Computed values

r2SCAN predicts that Bi1 Mg1 Rh1 Ru1 (space group F-43m) has a formation energy from the elements of -0.09 eV/atom.
PBE gives B3 Mn4 (space group C2/c) a formation energy from the elements of -0.36 eV/atom.
r2SCAN predicts that NaPt2Sb2 (space group P4/nmm) has a mass per unit volume of 9.56 g/cc, a ΔE vs. competing phases of 44 meV atom⁻¹, an E_coh of 3.97 eV/atom and an electronic density of states at the Fermi level N(E_F) of 0.40 per eV per atom.
r2SCAN predicts that the (100) surface of Mg1 Ru1 Si1 (space group Pnma) has a work function φ of 3.38 eV.